Q: What does HSE give for In on Ge's site next to S on Ge's site in diamond-cubic Ge [Fd-3m] (at the measured lattice, charge 0, spin 1/2, about C3v symmetry, nucleus: In with 3 Ge at 2.56 Å and 1 S at 2.65 Å, part of the defect, 4.03 Å from the atom with the most spin) (remark: the cell is far too small for this state; sensitive to the k-mesh)?
A: The site spin magnetisation (Voronoi-cell integration) is 0.009 electrons, the site-projected net spin of s character (PAW sphere) is 0.001 electrons and the p-projected spin magnetization within the atom's PAW sphere is 0.004 electrons.

Task: estimate the r2SCAN+rVV10//rev-vdW-DF2 result for AlH3(N(CH3)3) adsorbed on Ir(111) precovered with 3.1 acac per nm² (1.61 nm² cell, acac: acetylacetonate) (remark: the same calculation in rev-vdW-DF2 missed its lab check on clean surfaces; a bond is so stretched that an adsorbate may be little more than its pieces; the layer rearranges into a higher form than its reference, and a lower one may exist; an adsorbed state may be short-lived; it may split as it lands; the layer has a lower arrangement that the search missed; the search may have missed a lower arrangement of the layer).
Answer: adsorption energy, with more negative values meaning stronger binding -4.12 eV

Task: estimate the HSE06-D3(BJ)//r2SCAN+rVV10 result for the etch step CF3I(g) → CF3 (near the surface, with no covalent bond to it) + I (on 2 Ni) (CF3I breaking its C-I bond) on bare NiO(100) (1.38 nm² cell) (remark: not checked against measurements; no Hubbard U).
Answer: E<sub>ads</sub> before reaction (negative = bound) -0.60 eV

Q: What does PBEsol on HSE06 geometries give for a Mg–C defect pair (Mg<sub>Al</sub>–C<sub>O</sub>) in corundum (Al<sub>2</sub>O<sub>3</sub>) (charge -1, spin 1, about C1 symmetry, nucleus: Al with 5 O at 1.87 to 2.01 Å and 1 C at 1.90 Å, 1.9 Å from the atom with the most spin) (remark: the isotropic part lacks core polarization)?
A: The ²⁷Al isotropic hyperfine coupling constant is -24.7 MHz and the ²⁷Al anisotropic hyperfine constant b (A∥ = a + 2b) is 1.37 MHz.

Task: estimate the harmonic transition-state theory on rev-vdW-DF2 result for the reaction AlH3(N(CH3)3)* → AlH3* + N(CH3)3* on Rh(111) precovered with 2.5 Me-amd per nm² (1.57 nm² cell, Me-amd: N,N'-dimethylacetamidinate) (remark: this method missed its lab check on clean surfaces' barriers; no saddle, and the path may rise further; may be too fast, as any rise to the separated fragments isn't counted).
Answer: decadic logarithm of the reactive sticking coefficient at 300 °C in the absence of blocking by the layer 0.0

Task: estimate the RPBE-D3(0) on r2SCAN+rVV10 geometries result for one F atom on free-standing graphene with a divacancy whose 4 rim atoms each carry one H (at the transition state for passing through) (remark: the highest hop lies on one face, not in the crossing).
Answer: net spin magnetic moment μ<sub>s</sub> 0.96 Bohr magnetons

Task: estimate the r2SCAN+rVV10 on rescaled rev-vdW-DF2 geometries result for Ir in place of one Ti atom 4.0 Å below the Al-terminated Al3Ti(110) surface (remark: the same calculation in rev-vdW-DF2 missed its lab check on pure metals).
Answer: substitution energy of Ir for Ti relative to bulk Ir and bulk Ti -0.33 eV

Task: estimate the ωB97X-D3(BJ) result for the transition state of the gas-phase protolysis Ni(EtCp)2 + N2H4 → Ni(NH2NH)(EtCp) + EtCpH (triplet path; EtCpH: 1-ethylcyclopentadiene).
Answer: breaking nickel–carbon bond distance 2.37 angstrom, Ni-C Mayer bond order (breaking bond) 0.57, breaking hydrogen–nitrogen bond distance 1.58 angstrom, H-N Mayer bond order (breaking bond) 0.20, incipient Ni–N bond distance 1.94 angstrom and Mayer bond order (MBO) of the Ni–N bond being formed 0.68